Simulation summary

HISS gives P replacing O in CaGd2O4 (Fd-3m, no. 227) (sublattice concentration 1/16) (remark: doubtful) a theoretical widest band gap in the vicinity of the Fermi level of 1.694 eV. r2SCAN meta-GGA predicts that Ta4VN5 (P-6m2, no. 187) has a cell parameter a of 2.907 Å and a unit-cell parameter c of 14.17 Å. GGA-PBEsol predicts that Ti2Ta2C3 (P-1, no. 2) has a density of states within about 0.4 eV of the Fermi energy of 0.339 states/eV per atom. r2SCAN meta-GGA gives Eu2SeS3 (Imm2, no. 44) a density of states within about 0.4 eV of the Fermi energy of 1.117 states/eV per atom, a spin polarisation near the Fermi level of 92.81 % and a largest local spin magnetic moment μ_spin of 6.170 μB. r2SCAN meta-GGA gives SrPt2InSb (P21/m) an E_form of -0.87 eV atom⁻¹. HSE06 hybrid DFT predicts that the (11-20) surface of Ga3AlP3Sb (R3m, no. 160) (t_film = 4.0 Å) has an EA of 3.44 eV. GGA-PBEsol predicts that LaNiSiN (P4/nmm) has a density of states within about 0.4 eV of the Fermi energy of 0.453 states/eV per atom. GGA-PBEsol predicts that Fe5Co2Rh (I4/mmm, no. 139) has a bulk modulus B of 214 GPa. optB88-vdW gives a neutral As-on-Nb antisite (site 3 of 5) in TaNb5As2P4 (P1) (48-atom cell, from the pure elements) (remark: doubtful: it includes the strain energy of another functional's geometry) a formation energy E_f of 3.99 eV. HSE06 hybrid DFT gives a neutral Ga monovacancy in YAu2GaAl (P4/nmm, no. 129) (30-atom supercell, referenced to the pure elements) (remark: doubtful: it includes the strain energy of another functional's geometry) a formation energy E_f of 1.48 eV. GGA-PBEsol gives the (100) surface of indium monophosphide (P4_2/mnm, no. 136) (t_film = 14.3 Å) a theoretical direct band gap of 1.041 eV. In the lab, bulk InP (F-43m) shows a band gap of 1.42 eV. GGA-PBEsol gives the (100) surface of HfNb2B4 (Immm, no. 71) (t_film = 7.9 Å) a workfunction of 4.08 eV. PET-OMat-S (machine-learned potential) gives BaFe2Si2 (I4/mmm, no. 139) a bulk modulus B of 67 GPa. GGA-PBEsol predicts that zirconium(IV) molybdate (C2/m, no. 12) has a median energy of optical excitations of 6.153 eV. HSE06 hybrid DFT gives the (101) surface of V2MoAu (P4/nmm, no. 129) (t_film = 9.0 Å) a theoretical band gap of 0.00 eV. mBEEF gives the (110) surface of BaWN3 (C2/m, no. 12) (t_film = 14.9 Å) (remark: doubtful: it includes the strain energy of another functional's geometry) an E_surf of 0.53 J m-2.